Computed values

compound  case  method  remark  result
O atom in an interstitial position near the boundary between monoclinic ZrO2(001) and amorphous SiO2  2.4 Å into the monoclinic ZrO2 from interface 1, bonded to 1 O at charge +2, bonded to 1 Si + 1 Zr at charge -2  HSE  one site in one model; includes a wider rearrangement of the stack; the defect moves or rebonds away from this site; not converged with the cell's size; its depth differs with its charge; this method missed its lab check  U_eff (q = +1) -2.29 eV
extra O atom at an interstitial site near the amorphous HfO2/amorphous In2O3 interface  3.1 Å inside a-HfO2 from interface 1, Hf coordination number 3 (q = 0) and 3 (q = -2)  TASK  one site in one model; includes a wider rearrangement of the stack; the defect moves or rebonds away from this site; not converged with the cell's size; its depth differs with its charge; the same calculation in HSE06 missed its lab check  U_eff (q = -1) -1.44 eV
O vacancy near the interface of SiO2 deposited on the polar faces of Al0.25Ga0.75N  Al0.25Ga0.75N(000-1)/a-SiO2, N face, interface 2, 1.4 Å into a-SiO2, site coordinated by 2 Si  TASK  one site in one model; not converged with the cell's size; the same calculation in HSE06 missed its lab check  U_eff (q = +1) -1.29 eV
C_2O≡Si• near the interface of SiO2 on 3C-SiC(001)  0.8 Å into the 3C-SiC from interface 2  HSE  one site in one model; this method failed its lab check  U_eff (q = 0) 1.09 eV
interstitial H near the interface of pseudomorphic In0.5Ga0.5P on GaAs(001)  5.3 Å into the In0.5Ga0.5P from interface 1, bonded to 1 P at charge +1, bonded to 1 Ga at charge -1  HSE  one site in one model; its depth differs with its charge; this method missed its lab check  U_eff (q = 0) -0.64 eV
an As vacancy near the interface of Al2O3 on As-terminated GaAs(001)  9.4 Å into the GaAs from interface 1, the upper As-terminated (001) face of GaAs against Al2O3, at a site bonded to 4 Ga  r²SCAN  one site in one model; the same calculation in HSE06 missed its lab check  U_eff (q = +2) -0.32 eV; U_eff (q = +1) 0.94 eV; U_eff (q = 0) -0.05 eV
interstitial O near the amorphous-SiO2-on-amorphous-InGaZnO4 interface (model 2)  5.2 Å inside a-InGaZnO4 from interface 2, coordinated by 1 O (q = +2) or by 1 Si and 2 Zn (q = -2)  HSE  one site in one model; the defect moves or rebonds away from this site; its depth differs with its charge; this method missed its lab check  U_eff (q = +1) 0.50 eV; U_eff (q = 0) 0.61 eV; U_eff (q = -1) -0.34 eV
extra O atom at an interstitial site near the amorphous HfO2/amorphous InGaZn4O7 interface  1.0 Å inside a-InGaZn4O7 from interface 2, coordinated by 2 O (q = +2) or by 2 Hf and 1 Zn (q = -2)  HSE  one site in one model; the defect moves or rebonds away from this site; not converged with the cell's size; its depth differs with its charge; this method missed its lab check  U_eff (q = 0) 1.97 eV
extra O atom at an interstitial site near the amorphous ZrO2/amorphous Al2O3 interface  interface 1, depth 5.5 Å into a-Al2O3, CN(Al) = 2 and CN(O) = 1 for charge 0, CN(Al) = 4 for charge -2  HISS  one site in one model; includes a wider rearrangement of the stack; not converged with the cell's size; the same calculation in HSE06 missed its lab check  U_eff (q = -1) -0.15 eV
interstitial In near the interface of amorphous Al2O3 on amorphous InGa3Zn2O8  4.9 Å into the amorphous Al2O3 from interface 2, bonded to 5 O at charge +3, bonded to 2 O at charge +1  HISS  one site in one model; includes a wider rearrangement of the stack; the defect moves or rebonds away from this site; the same calculation in HSE06 missed its lab check  U_eff (q = +2) -0.25 eV
Ga on As's site near the interface of Al2O3 on cation-terminated In0.5Ga0.5As(001)  5.0 Å into the In0.5Ga0.5As from interface 1, the upper cation-terminated (001) face of In0.5Ga0.5As against Al2O3, at a site bonded to 2 Ga + 2 In  HISS  one site in one model; the same calculation in HSE06 missed its lab check  U_eff (q = -1) 0.40 eV
vacant Ge site near the interface between a SiO2 layer and the underlying Si0.75Ge0.25(110) held at the in-plane lattice constant of Si  2.9 Å from interface 1 on the Si0.75Ge0.25 side, at a site with 1 Ge and 3 Si nearest neighbours  HISS  one site in one model; not converged with the cell's size; the same calculation in HSE06 missed its lab check  U_eff (q = -1) 0.44 eV
gallium vacancy near the interface of Al2SiO5 with the (0001) surface of GaN  interface 1: Ga-polar GaN(0001) against Al2SiO5, site 6.1 Å into GaN with 4 N neighbours  r²SCAN  one site in one model; the defect moves or rebonds away from this site; a broken-symmetry spin state; the same calculation in HSE06 missed its lab check  U_eff (q = +1) 0.06 eV
W vacancy near the interface of a-HfO2 on single-layer WSe2  3.2 Å inside the 1L-WSe2 from interface 2, site with 6 bonds to Se  TASK  one site in one model; the carrier is trapped on other atoms nearby; not converged with the cell's size; a broken-symmetry spin state; the same calculation in HSE06 missed its lab check  U_eff (q = -2) 0.34 eV; U_eff (q = -3) 0.43 eV
oxygen interstitial (O_i) in a-In-Ga-Zn-O with In:Ga:Zn = 4:1:1  at a site where it rests at charge 0 as a peroxide ion, with O bonded to Zn at 2.08 Å, In at 2.16 Å, and O bonded to In at 2.18 Å, In at 2.31 Å, Zn at 2.36 Å  r²SCAN  a learned potential made the glass; not checked against measurements, and a related check on crystals missed; a single hole may be bound too weakly; one site in one model  effective two-electron correlation energy (U_eff) -0.67 eV
As-vacancy defect near the interface of pseudomorphically strained In0.5Al0.5As on In0.5Ga0.5As(001)  5.1 Å from interface 1 on the In0.5Al0.5As side, at a site with 2 Al and 2 In nearest neighbours  r²SCAN  one site in one model; the defect moves or rebonds away from this site; includes a wider rearrangement of the stack; not converged with the cell's size; the same calculation in HSE06 missed its lab check  U_eff (q = -2) -0.15 eV